Calculated properties

RPBE on rescaled r2SCAN geometries run on Cu (copper) [Fm3̄m, #225], Si_Cu–S_Cu defect pair, periodic simulation cell of 108 sites (remark: the same calculation in r2SCAN missed its lab check on indium's pairs in Cu and Ag) finished: binding energy (of the most stable configuration found, positive if they attract) = 0.055 eV